Computed values

r²SCAN run on SrMo2Si2C (P4/mmm), neutral Mo interstitial, 24-atom cell finished: maximum displacement of a host atom from its unrelaxed position = 0.887 angstrom
r2SCAN+rVV10 run on RuTiZr2N4 (P21/m), neutral Ti antisite on the Zr site (Ti_Zr) (site 1 of 2), vs. pure elements, 32 atoms/cell (remark: doubtful: it includes the strain energy of another functional's geometry) finished: defect formation energy = 0.11 eV
LDA run on RbIF (I4/mmm) finished: calculated E_g = 1.21 eV
r²SCAN run on La2SrS2F4 (I4/mmm), Bi-on-S substitution (Bi_S), substituted fraction x = 1/8 finished: substitution energy E_sub = 5.08 eV
r²SCAN run on SrCa2MgAu4 (R-3m) finished: DOS within ~0.2 eV of E_F = 0.559 states/eV per atom
r2SCAN+rVV10 run on Co5NiSe8 (I-4m2), neutral Ni-on-Se antisite (next to 4 Co), 28-atom cell (remark: doubtful) finished: DOS within ~0.4 eV of E_F = 0.572 states/eV per atom, spin polarisation near the Fermi level = 5.90 %, largest local spin magnetic moment μ_spin = 1.973 Bohr magnetons
EAM (force field) run on Cu2PtFe (I-4m2) finished: volume = 11.9 Å³ per atom
MACE-MPA-0 (machine-learned potential) run on Ni4MnCe (F-43m), Er-on-Ce substitution (Er_Ce), substituted fraction x = 1/4 finished: substitution energy E_sub = -0.09 eV
LDA run on Mo2WTaSe8 (Imm2), Ga-on-Mo substitution (Ga_Mo), substituted fraction x = 1/4 (remark: doubtful: it includes the strain energy of another functional's geometry) finished: substitution energy E_sub = 3.97 eV
r²SCAN run on MoNbN (P4/nmm), (1 0 0) face, t_film = 10.8 Å finished: calculated E_g = 0.00 eV
HSE06 run on PtMnSe4 (C2/m), 2D form, 1 layer thick (remark: not the ground state) finished: net magnetic moment μ = 0.50 μB/atom
r²SCAN run on Cu6Ba2P3 (P-62m), (10-10) face, t_film = 6.7 Å finished: vacuum work function = 2.37 eV